Simulation summary

Within HSE06 on r2SCAN geometries, an O atom (bonded to 2 In and 2 Zn; 3.53 Å from the defect) at an O vacancy holding one H (charge -1; as H on metal; the missing O was bonded to 1 In, 1 Ga and 2 Zn; nearest metals Zn at 2.0 Å, Ga at 2.0 Å, In at 2.1 Å, Zn at 2.3 Å and Zn at 3.4 Å) in non-crystalline In–Ga–Zn oxide with [In]:[Ga]:[Zn] = 1:1:2 (remark: such values missed their lab check; a learned potential made the glass; it may ionize in a larger cell; metals trap two of the electrons, and in HSE06 such forms are almost never as stable as charge +1) is found to have a quadrupole coupling C_Q of ¹⁷O of 3.95 MHz.
Within HSE06-D3(BJ)//r2SCAN+rVV10, the reaction O-H* + Ru(EtCp)2 → O-Ru(EtCp)* + EtCpH (Ru(EtCp)2 = bis(ethylcyclopentadienyl)ruthenium) at a full inhibitor layer of (dimethylamino)trimethylsilane (bound by SiMe3(NMe2) + H* → SiC3H9* + C2H7N; 2.5 per nm²) on α-cristobalite SiO2(101) with 4.9 single silanols per nm² (1.63 nm² cell) (remark: not checked against measurements; a higher saddle may lie on the way) is found to have a transition-state energy (relative to the separated reactants) of 3.34 eV and an activation barrier (from the adsorbed state) of 4.03 eV.
the reaction Ti(N(CH3)2)2(NH2)(Cp)* → Ti(N(CH3)2)(NH2)(Cp)* + N(CH3)2* on N/Ti-terminated TiN(100) was studied in optB88-vdW//rev-vdW-DF2 (remark: this method puts whole depositions too far uphill), where its reaction energy (each species adsorbed separately) equals -0.55 eV.
The reaction ZrCl4 → ZrCl3* + Cl* (dissociative adsorption) on bare Si(100), with buckled dimers (p(2×2)) (lateral cell size 1.18 nm²) was studied in r2SCAN+rVV10, where its change in the cell's outward dipole (with the products adsorbed, from the surface before the step) equals 0.03 e Å.
Within PBEsol + Boltzmann transport with a constant mean free path, Sr2Rh (space group Fm-3m) (r2SCAN structure) (remark: the same calculation in r2SCAN missed its lab check; the lattice has imaginary phonons at 295 K in one or more functionals) is found to have an ordinary weak-field Hall coefficient at 295 K (negative if electron-like) of -1.04 ×10⁻¹⁰ m³/C.
The reaction Si-H + H2O → Si-OH + H2 of one molecule with one Si-H bond in a-SiCN:H (21 at.% H, Si46N32C26H28) (H bound to 1 Si is displaced from Si with 1 H and 3 N ligands, at a single representative 1.46 Å bond) was studied in r2SCAN+rVV10 (remark: the glass is a bond-switching model; other bonds change too; this glass's gap and easiest reactions may be those of defects), where its zero-point correction to the energy of the molecule beside the bond before it reacts (relative to the free gas and the empty glass) equals 0.11 eV.
CH3OH on EtCp-precovered Ir(111) (1.9 EtCp/nm²) (lateral cell area: 1.61 nm²) was studied in rev-vdW-DF2, where its longest C-H bond length within the adsorbate equals 1.11 Å, its C-O bond length within the adsorbate equals 1.42 Å and its O-H bond length within the adsorbate equals 0.99 Å.
An unsupported 1.81-nm-thick nanosheet with (110) faces, made of tetragonal MoSi2 (molybdenum disilicide) (space group I4/mmm, tetragonal) (8 ML thick) was studied in r2SCAN, where its density of states at the Fermi level equals 0.332 states/(eV atom).
the dissociation step *CH3C(C)CHC(CH3)CO → *CH3C(C)CHCCH3 + *CO on the (0001) facet of Ru was studied in rev-vdW-DF2, where its C-C distance in the transition state (breaking bond) equals 1.62 Å, its magnitude of the transition state's imaginary frequency (rigid slab) equals 133 cm-1, its net Bader charge on the adsorbate in the transition state equals -0.91 e and its zero-point correction to the forward barrier equals -0.09 eV.
Within RPBE, the Σ33(714)[11-2] STGB in an fcc rhodium bicrystal (remark: not checked against measurements; the work of separation may be too high; may not be converged) is found to have a work of separation of 3.12 J/m².
Within DD-PBE0 + transition-state theory with r2SCAN prefactors, oxygen vacancy in amorphous In–Ga–Zn–O (In:Ga:Zn = 4:1:1) (model 1 (174 atoms/cell)) (remark: a learned potential made the glass; not checked against measurements; the highest saddle's energy is only estimated) is found to have a log10 of the defect's diffusivity in cm²/s (charge +2, at 100 °C) of -20.5, a log10 of the defect's diffusivity in cm²/s (charge +2, at 200 °C) of -16.5, a log10 of the defect's diffusivity in cm²/s (charge +2, at 300 °C) of -13.8 and a log10 of the defect's diffusivity in cm²/s (charge +2, at 400 °C) of -11.8.
Within r2SCAN (VASP), P on Ag's site at the intrinsic stacking fault on (111) in Ag (space group Fm-3m) (remark: not checked against measurements) is found to have a segregation energy (on the site nearest the fault plane, negative if bound) of -0.044 eV.